Calculated properties

* MgGa2O4 (space group R3m): GGA-PBEsol volume 10.3 Å³ per atom
* Co1 Pd1 S2 (space group #187): HSE volume 15.1 Å³ per atom
* Co1 Fe2 Ni5 (space group #47), -2.4% uniaxial strain parallel to [001]: PET-OMat-S (machine-learned potential) volume 10.9 Å³ per atom
* Ag3 Ga2 In1 Se6 (space group #12), +4.5% uniaxial strain parallel to [100]: GGA-PBEsol volume 20.7 Å³ per atom
* CrAs₂ (chromium diarsenide) (space group #194): B3LYP volume 17.6 Å³ per atom
* Al1 Au2 Ba1 Sn1 (space group #129), external pressure of 1 GPa: PET-MAD-S 1.6 (machine-learned potential) volume 24.2 Å³ per atom
* Al4 Rh1 Ru1 (space group #65): r²SCAN volume 13.8 Å³ per atom
* Bi2TeO6 (space group Cmce), at 3 GPa: GGA-PBEsol volume 13.1 Å³ per atom
* Al2 Co2 Sn1 (space group #164): GGA-PBEsol volume 14.6 Å³ per atom
* CaIn2SiO6 (space group Cc), -1.2% biaxial strain in the (001) plane: GGA-PBEsol volume 12.8 Å³ per atom
* Ag1 Au2 In1 Sb2 (space group #115): r²SCAN volume 23.8 Å³ per atom
* NbAl2 (space group P6422): MACE-MPA-0 (machine-learned potential) volume 17.0 Å³ per atom
* Al1 Co3 Mn2 (space group #65), +1% uniaxial strain parallel to [001]: GGA-PBEsol volume 11.1 Å³ per atom
* Cd2 Mg1 N4 W1 (space group #121): PET-MAD-S 1.6 (machine-learned potential) volume 14.5 Å³ per atom
* In2 Ni1 Sn1 (space group #156): PET-OMat-S (machine-learned potential) volume 22.9 Å³ per atom
* Co2 Ga3 (space group #164), +2% uniaxial strain parallel to [0001]: SevenNet-0 (machine-learned potential) volume 13.8 Å³ per atom
* orthorhombic MgSiN2 (space group Pna21), +0.8% uniaxial strain along [001]: GGA-PBEsol volume 10.7 Å³ per atom
* Al2 S2 Se3 (space group #8): HSE volume 24.3 Å³ per atom
* antifluorite dimagnesium germanide (space group #225), (111) biaxial strain, ε = +2%: HSE volume 22.3 Å³ per atom
* Ga4 Mn1 (space group #229): HISS (remark: not the ground state; doubtful) volume 18.6 Å³ per atom
* N2 W1 Zn1 (space group #186), external pressure of 10 GPa: mBEEF volume 10.2 Å³ per atom
* B1 In1 N2 (space group #187): BEEF-vdW (remark: doubtful: it relaxed to a cell whose proportions differ from the given one's by over 8%) volume 17.2 Å³ per atom
* S2 Se2 Ti1 W1 (space group #164): rev-vdW-DF2 volume 19.6 Å³ per atom
* Al5 As5 In1 N1 (space group #25): HSE volume 21.1 Å³ per atom